DFT results

Task: estimate the r2SCAN + T-matrix and Boltzmann transport result for O-site Si (SiO) in ZnInGaO₄ (zinc indium gallium oxide) [#160] (ordered cell, (1 Zn, 3 In) environment of the O site, charge +4, Si off-site relaxation like a vacancy–interstitial pair, without free-carrier scattering, defect density 1e20 cm⁻³, directional average) (remark: this method missed its lab check on dopants that give free carriers; the defect's scattering is probably a little low; the real, disordered material conducts heat much less well; probably a little high, from the phonon mesh; rough, as an atom is too loosely held to be harmonic).
Answer: reduction of the lattice thermal conductivity at 300 K 53 % and added thermal resistivity at 300 K 47 m K/kW

Q: What does r2SCAN + T-matrix and Boltzmann transport give for Si-site Ga (GaSi) in beta-Si₃N₄ (neutral defect, S = 1/2, concentration 1 × 10²⁰ cm⁻³, directionally averaged) (remark: this method missed its lab check; leaves out scattering by the defect's spin or reorientation; may not be converged in the phonon mesh; this method makes the pure crystal's conductivity far too high; a defect's relative effect may be much too large; sensitive to a small gap between the defect's levels)?
A: The reduction of the lattice thermal conductivity at 300 K is 60 %.

Q: What does r2SCAN + T-matrix and Boltzmann transport give for Be on Ga's site in β-Ga2O3 [C2/m] (tetrahedral Ga site, charge +1, no free-carrier scattering, 1e20 defects/cm³, averaged over directions) (remark: this method missed its lab check on dopants that give free carriers; the defect's scattering is probably a little low; probably a little high, from the phonon mesh)?
A: The reduction of the lattice thermal conductivity at 300 K is 25 % and the added thermal resistivity at 300 K is 18 m K/kW.